Calculated properties

Compound  System  Functional  Remark  ΔEB(O 1s, initial state) with respect to the pristine-film O average [eV]  Defect-induced initial-state shift in the O 1s binding energy of the same atom [eV]
amorphous InGaZnO4 of low density (5.53 g/cm³)  O atom (bonded to 1 In and 3 Zn; 3.95 Å from the defect) at interstitial H (charge -1; as a hydroxyl; nearest metals Zn at 2.4 Å, Zn at 2.4 Å, Ga at 2.5 Å, In at 2.9 Å and Ga at 2.9 Å)  r2SCAN  not checked against measurements; a learned potential made the glass; metals trap two of the electrons, and in HSE06 such forms are almost never as stable as charge +1; includes a lasting rearrangement of the glass; without the cell's charged background, about 0.2 eV higher per unit of positive charge; with the core hole its sign may differ  -0.30  -0.17